{"formula": "amorphous InGaZnO4", "case": "reaction In-O + H2O → In-OH + H-O of one molecule with one In-O bond, at one 2.09 Å bond picked as typical, with the attacked In bonded to 5 O, and the leaving O to 1 Ga, 1 Zn and 1 In at angles of 102° and 137° to the bond", "xc": "r2SCAN on r2SCAN+rVV10 geometries", "remark": "the same calculation in r2SCAN+rVV10 missed its lab check on reaction energies; a learned potential made the glass; other bonds change too; the search is unsure in glasses with a metal; the attacked bond doesn't fully break; the search may have missed a lower form", "ΔE_rxn (vs. free molecule + empty glass, negative = favourable) [eV]": 1.29}